First-principles data

K3ScH4F2 in P-1 by DFT-HSE06 -> mean nearest-neighbour (NN) separation for hydrogen 2.010 Å